β-YbBO$_{3}$ was studied in r2SCAN shifted to the HSE06 gap, where its photon energy hν at the 1 per micron onset of direct absorption equals 4.63 eV, its theoretical blueshift of the absorption onset from the bandgap equals 0.09 eV, its photon energy hν at the 10 per micron onset of direct absorption equals 4.74 eV, its linear absorption coefficient (direct transitions, 589 nm) equals 0.00 per μm and its theoretical maximum power conversion efficiency of a 0.5 μm thick solar cell from direct absorption equals 0.0 %.

C$_{10}$H$_{10}$Cl$_{4}$I$_{2}$N$_{2}$O$_{2}$U in C2/m was studied in r2SCAN shifted to the HSE06 gap + spin-orbit coupling, where its photon energy hν at the 1 per micron onset of direct absorption equals 3.50 eV, its theoretical blueshift of the absorption onset from the bandgap equals 0.14 eV, its photon energy hν at the 10 per micron onset of direct absorption equals 4.36 eV, its linear absorption coefficient (direct transitions, 589 nm) equals 0.00 per μm and its theoretical maximum power conversion efficiency of a 0.5 μm thick solar cell from direct absorption equals 1.0 %.

C$_{8}$H$_{20}$Cl$_{2}$CoN$_{4}$O$_{4}$ in P-1 was studied in r2SCAN+rVV10 shifted to the HSE06 gap, where its photon energy hν at the 1 per micron onset of direct absorption equals 5.48 eV, its theoretical blueshift of the absorption onset from the bandgap equals 1.25 eV, its photon energy hν at the 10 per micron onset of direct absorption equals 5.63 eV, its linear absorption coefficient (direct transitions, 589 nm) equals 0.00 per μm and its theoretical maximum power conversion efficiency of a 0.5 μm thick solar cell from direct absorption equals 0.0 %.

Within r2SCAN shifted to the HSE06 gap, K$_{2}$SrNpF$_{8}$ in Pmmm is found to have a photon energy hν at the 1 per micron onset of direct absorption of 4.40 eV, a theoretical blueshift of the absorption onset from the bandgap of 0.41 eV, a photon energy hν at the 10 per micron onset of direct absorption of 7.33 eV, a linear absorption coefficient (direct transitions, 589 nm) of 0.00 per μm and a theoretical maximum power conversion efficiency of a 0.5 μm thick solar cell from direct absorption of 0.0 %.

Within r2SCAN+U shifted to the HSE06 gap, FrMgNiF$_{6}$ in Imma is found to have a photon energy hν at the 1 per micron onset of direct absorption of 3.26 eV, a theoretical blueshift of the absorption onset from the bandgap of 0.14 eV, a photon energy hν at the 10 per micron onset of direct absorption of 5.24 eV, a linear absorption coefficient (direct transitions, 589 nm) of 0.00 per μm and a theoretical maximum power conversion efficiency of a 0.5 μm thick solar cell from direct absorption of 1.2 %.

C17H17BrO3 in P-1 was studied in r2SCAN+rVV10 shifted to the HSE06 gap, where its photon energy hν at the 1 per micron onset of direct absorption equals 5.01 eV, its theoretical blueshift of the absorption onset from the bandgap equals 0.43 eV, its photon energy hν at the 10 per micron onset of direct absorption equals 5.05 eV, its linear absorption coefficient (direct transitions, 589 nm) equals 0.00 per μm and its theoretical maximum power conversion efficiency of a 0.5 μm thick solar cell from direct absorption equals 0.0 %.

Within r2SCAN+rVV10 shifted to the HSE06 gap, C15H17N3OS in P-1 is found to have a photon energy hν at the 1 per micron onset of direct absorption of 3.40 eV, a theoretical blueshift of the absorption onset from the bandgap of 0.01 eV, a photon energy hν at the 10 per micron onset of direct absorption of 3.41 eV, a linear absorption coefficient (direct transitions, 589 nm) of 0.00 per μm and a theoretical maximum power conversion efficiency of a 0.5 μm thick solar cell from direct absorption of 1.7 %.

C$_{6}$H$_{7}$BrClN in P-1 was studied in r2SCAN+rVV10 shifted to the HSE06 gap, where its photon energy hν at the 1 per micron onset of direct absorption equals 4.93 eV, its theoretical blueshift of the absorption onset from the bandgap equals 0.18 eV, its photon energy hν at the 10 per micron onset of direct absorption equals 4.99 eV, its linear absorption coefficient (direct transitions, 589 nm) equals 0.00 per μm and its theoretical maximum power conversion efficiency of a 0.5 μm thick solar cell from direct absorption equals 0.0 %.

Within r2SCAN shifted to the HSE06 gap, Li7US6 in R3 is found to have a photon energy hν at the 1 per micron onset of direct absorption of 3.61 eV, a theoretical blueshift of the absorption onset from the bandgap of 0.64 eV, a photon energy hν at the 10 per micron onset of direct absorption of 3.68 eV, a linear absorption coefficient (direct transitions, 589 nm) of 0.00 per μm and a theoretical maximum power conversion efficiency of a 0.5 μm thick solar cell from direct absorption of 1.4 %.

Within r2SCAN+rVV10 shifted to the HSE06 gap, RbTlHgCl$_{4}$ in P2$_{1}$/m is found to have a photon energy hν at the 1 per micron onset of direct absorption of 4.23 eV, a theoretical blueshift of the absorption onset from the bandgap of 0.26 eV, a photon energy hν at the 10 per micron onset of direct absorption of 4.42 eV, a linear absorption coefficient (direct transitions, 589 nm) of 0.00 per μm and a theoretical maximum power conversion efficiency of a 0.5 μm thick solar cell from direct absorption of 0.0 %.

Within r2SCAN+rVV10 shifted to the HSE06 gap, CdZn2Cl6 in C2/c is found to have a photon energy hν at the 1 per micron onset of direct absorption of 5.24 eV, a theoretical blueshift of the absorption onset from the bandgap of 0.11 eV, a photon energy hν at the 10 per micron onset of direct absorption of 5.87 eV, a linear absorption coefficient (direct transitions, 589 nm) of 0.00 per μm and a theoretical maximum power conversion efficiency of a 0.5 μm thick solar cell from direct absorption of 0.0 %.

Within r2SCAN+rVV10 shifted to the HSE06 gap, C$_{6}$H$_{10}$ in P-1 is found to have a photon energy hν at the 1 per micron onset of direct absorption of 5.85 eV, a theoretical blueshift of the absorption onset from the bandgap of 0.02 eV, a photon energy hν at the 10 per micron onset of direct absorption of 5.88 eV, a linear absorption coefficient (direct transitions, 589 nm) of 0.00 per μm and a theoretical maximum power conversion efficiency of a 0.5 μm thick solar cell from direct absorption of 0.0 %.